Crystal; System; Theory; Remark; Average cation charge from Bader analysis in cation layer 1 [e]; Average cation charge from Bader analysis in cation layer 2 [e]; Average cation charge from Bader analysis in cation layer 3 [e]; Average cation charge from Bader analysis in cation layer 4 [e]; Average cation charge from Bader analysis in cation layer 5 [e]; Average cation charge from Bader analysis in cation layer 6 [e]
short-circuited Ru(0001)/Hf0.5Zr0.5O2(111)/Ru(0001) capacitor with a polar Pca2_1 film; 6 cation planes thick, ordered alloy, hcp Ru strained to fit the film, abrupt single-domain model, polarization counted from cubic fluorite, polarized from bottom to top, with one added H atom just above cation plane 5 from the bottom (by its place in the cubic fluorite), one per 45 Å², neutral cell, planes counted from the interface that the polarization points away from; r2SCAN+rVV10; not checked against measurements; 2.57; 2.67; 2.67; 2.67; 2.67; 2.46
a shorted capacitor of tetragonal (P4mm) PbTiO3 (001) between RuO2-ended SrRuO3(001) electrodes; 17 cation planes thick, ending in PbO, cubic perovskite SrRuO3 strained to fit the film, abrupt single-domain model, planes counted from the interface that the polarization points away from; r2SCAN+rVV10; not checked against measurements; 1.46; 2.31; 1.44; 2.31; 1.43; 2.31